Computed values

When orthorhombic Pb₂BiNbO₆ (Pmm2) is calculated with DFT (PBEsol), the ΔH_f is -1.71 eV per atom.
We ran PET-MAD-S 1.6 (machine-learned potential) on trigonal MgGeN₂ (P3m1) and found that its ΔH_f is -0.54 eV per atom.